First-principles data

When Nb3MoS8 (Cm, #8) is calculated with PBE+D3(BJ), the shortest distance from Nb to its first shell of neighbours is 2.414 Å and the longest distance from Nb to its first shell of neighbours is 2.481 Å.
When Hf3Nb3C5 (Cm, #8) is calculated with GGA-PBE, the shortest distance from Nb to its first shell of neighbours is 2.105 Å and the longest distance from Nb to its first shell of neighbours is 2.319 Å.
When Ta5Nb (P2/m, #10) is calculated with r²SCAN, the shortest distance from Nb to its first shell of neighbours is 2.846 Å and the longest distance from Nb to its first shell of neighbours is 2.866 Å.
We ran r²SCAN on NbO2 (C2/m) (remark: doubtful) and found that its shortest distance from Nb to its first shell of neighbours is 1.778 Å.
When NbPtSe2Te2 (Pm, #6) is calculated with r2SCAN+D3(BJ), the shortest distance from Nb to its first shell of neighbours is 2.571 Å and the longest distance from Nb to its first shell of neighbours is 3.115 Å.
When TaNb7C8 (P2/m) is calculated with GGA-PBEsol, the shortest distance from Nb to its first shell of neighbours is 2.221 Å and the longest distance from Nb to its first shell of neighbours is 2.231 Å.
When Y2TaNbO8 (P2) is calculated with GGA-PBE, the shortest distance from Nb to its first shell of neighbours is 1.863 Å and the longest distance from Nb to its first shell of neighbours is 1.991 Å.
We ran GGA-PBEsol on Ta3Nb3AsP5 (Cm, #8) and found that its shortest distance from Nb to its first shell of neighbours is 2.497 Å and its longest distance from Nb to its first shell of neighbours is 2.583 Å.
When VNb2TaO8 (P2/m, #10) (-1.5% (100) biaxial strain, out-of-plane dimension fixed) is calculated with GGA-PBE (remark: doubtful), the shortest distance from Nb to its first shell of neighbours is 1.899 Å and the longest distance from Nb to its first shell of neighbours is 2.160 Å.
When TaNbN2 (Cm, #8) is calculated with r²SCAN, the shortest distance from Nb to its first shell of neighbours is 2.043 Å and the longest distance from Nb to its first shell of neighbours is 2.188 Å.
We ran PBE+D3(BJ) on NbSnPtS6 (Cm, #8) and found that its shortest distance from Nb to its first shell of neighbours is 2.344 Å and its longest distance from Nb to its first shell of neighbours is 2.645 Å.
When Nb4AsP3 (C2, #5) is calculated with DFT-LDA, the shortest distance from Nb to its first shell of neighbours is 2.500 Å and the longest distance from Nb to its first shell of neighbours is 2.560 Å.
We ran r²SCAN on ZrTaNb4N6 (C2/m) and found that its shortest distance from Nb to its first shell of neighbours is 2.176 Å and its longest distance from Nb to its first shell of neighbours is 2.387 Å.
We ran GGA-PBE on NbTa3P4 (Pm) and found that its shortest distance from Nb to its first shell of neighbours is 2.498 Å and its longest distance from Nb to its first shell of neighbours is 2.695 Å.
We ran GGA-PBE on Nb3W4 (Cm, #8) and found that its shortest distance from Nb to its first shell of neighbours is 2.749 Å and its longest distance from Nb to its first shell of neighbours is 3.279 Å.
When NbMoO4 (C2/m) is calculated with r²SCAN, the shortest distance from Nb to its first shell of neighbours is 1.929 Å and the longest distance from Nb to its first shell of neighbours is 2.080 Å.
We ran GGA-PBE on YNbO4 (P21/c, #14) and found that its shortest distance from Nb to its first shell of neighbours is 1.948 Å and its longest distance from Nb to its first shell of neighbours is 2.066 Å.
We ran GGA-PBE on HfNbV2O8 (C2/m, #12) and found that its shortest distance from Nb to its first shell of neighbours is 1.987 Å and its longest distance from Nb to its first shell of neighbours is 2.028 Å.
We ran GGA-PBEsol on NbAsP (Cm) and found that its shortest distance from Nb to its first shell of neighbours is 2.554 Å and its longest distance from Nb to its first shell of neighbours is 3.307 Å.
We ran GGA-PBE on ZrNbRu2Si2 (Pm, #6) and found that its shortest distance from Nb to its first shell of neighbours is 2.667 Å and its longest distance from Nb to its first shell of neighbours is 3.447 Å.
We ran r²SCAN on TaNb3Se8 (P2/m) and found that its shortest distance from Nb to its first shell of neighbours is 2.558 Å and its longest distance from Nb to its first shell of neighbours is 2.671 Å.
We ran GGA-PBE on Ba2TiNbO6 (P4/mmm) (-1% biaxial strain in the (001) plane) (remark: doubtful) and found that its shortest distance from Nb to its first shell of neighbours is 2.018 Å and its longest distance from Nb to its first shell of neighbours is 2.047 Å.
We ran r²SCAN on TaNbO4 (P21/c, #14) and found that its shortest distance from Nb to its first shell of neighbours is 2.009 Å and its longest distance from Nb to its first shell of neighbours is 2.099 Å.